Within PBE+D3, rhombohedral AuGaTe2 (R-3m, rhombohedral) (at 4 GPa) is found to have a density of states within about 0.2 eV of the Fermi energy of 0.457 states/eV per atom and a mean magnitude of the group velocity on the Fermi surface of 8.993 10⁵ m/s.